Simulation summary

Formula & Space group & Method & Tuned share of exact exchange at short range [%] & Spread of the Wannier function that it's tuned on [Å²] \\
\hline
CuZn2AlS4 & I-42m & an optimally tuned hybrid (PBE-based) & 27.9 & 0.65 \\
Na2MoO4 & Fd-3m & an optimally tuned hybrid (PBE-based) & 24.3 & 1.06 \\
GeHf$_{3}$O$_{8}$ & I-42m, No. 121 & an optimally tuned hybrid (PBE-based) & 26.5 & 1.14 \\
As$_{2}$GeTe$_{4}$ & R-3m, No. 166 & an optimally tuned hybrid (PBE-based) & 20.5 & 4.60 \\
ordered Ga$_{0.5}$Al$_{0.5}$Sb & R3m, No. 160 & an optimally tuned hybrid (PBE-based) & 26.5 & 3.87 \\
CuInS$_{5}$Zn$_{3}$ & P1, No. 1 & an optimally tuned hybrid (PBE-based) & 27.2 & 0.66 \\
bixbyite In2O3 & Ia-3 & an optimally tuned hybrid (PBE-based) & 21.9 & 1.40 \\
beta-magnesium molybdate & C2/m, No. 12 & an optimally tuned hybrid (PBE-based) & 24.5 & 1.04 \\
ordered LiMg$_{0.5}$Zn$_{0.5}$N & R3m, No. 160 & an optimally tuned hybrid (PBE-based) & 24.1 & 1.61 \\
K2NiF4-type barium orthostannate & - & an optimally tuned hybrid (PBE-based) & 23.2 & 1.51 \\
BiCd2AlO6 & P21/c & an optimally tuned hybrid (PBE-based) & 21.9 & 1.00 \\
Rb4HgSe3 & Cc & an optimally tuned hybrid (PBE-based) & 36.2 & 2.87 \\
AgCsHfSe$_{3}$ & Cmcm, No. 63 & an optimally tuned hybrid (PBE-based) & 28.4 & 2.99 \\
Sr4Hf3GeO12 & P-1 & an optimally tuned hybrid (PBE-based) & 25.9 & 1.16 \\
CN$_{6}$Si$_{4}$Y$_{2}$ & P2$_{1}$/c, No. 14 & an optimally tuned hybrid (PBE-based) & 24.5 & 1.65 \\
GaSiTe & R-3m & an optimally tuned hybrid (PBE-based) & 32.1 & 2.10 \\
strontium aluminate & P2$_{1}$/c, No. 14 & an optimally tuned hybrid (PBE-based) & 34.8 & 0.94 \\
AgGaSe$_{4}$Zn$_{2}$ & I-42m, No. 121 & an optimally tuned hybrid (PBE-based) & 32.8 & 2.39 \\
ordered Mg$_{0.5}$Zn$_{0.5}$Te & P-4m2, No. 115 & an optimally tuned hybrid (PBE-based) & 39.2 & 2.86 \\
Ag3TaS4 & P-43m & an optimally tuned hybrid (PBE-based) & 23.7 & 2.31 \\
Ba2YGaTe5 & Cmc21 & an optimally tuned hybrid (PBE-based) & 41.5 & 3.54 \\
Ag$_{2}$S$_{4}$SiZn & I-4, No. 82 & an optimally tuned hybrid (PBE-based) & 29.3 & 2.03 \\
ordered BiGa$_{2}$Te$_{0.125}$S$_{3.875}$ & P1, No. 1 & an optimally tuned hybrid (PBE-based) & 24.6 & 3.16 \\
thortveitite-type scandium pyrogermanate & C2/m, No. 12 & an optimally tuned hybrid (PBE-based) & 32.0 & 0.86 \\
HfO$_{4}$Zn$_{2}$ & C2/m, No. 12 & an optimally tuned hybrid (PBE-based) & 27.3 & 1.01 \\
Ag2ZnSnS4 & I-4 & an optimally tuned hybrid (PBE-based) & 27.2 & 2.21 \\
Cu$_{2}$P$_{7}$ & C2/m, No. 12 & an optimally tuned hybrid (PBE-based) & 18.7 & 1.99 \\
Mg$_{3}$N$_{4}$W & Pmn2$_{1}$, No. 31 & an optimally tuned hybrid (PBE-based) & 20.5 & 1.64 \\
stannite Cu2ZnGeS4 & I-42m & an optimally tuned hybrid (PBE-based) & 25.4 & 0.76 \\
Cd3BeO4 & Pmn21 & an optimally tuned hybrid (PBE-based) & 25.5 & 1.79 \\
ordered Mg$_{0.5}$Hg$_{0.5}$SnP$_{2}$ & I-4, No. 82 & an optimally tuned hybrid (PBE-based) & 20.8 & 3.12 \\
CuAlSeS & Cc & an optimally tuned hybrid (PBE-based) & 26.5 & 3.41 \\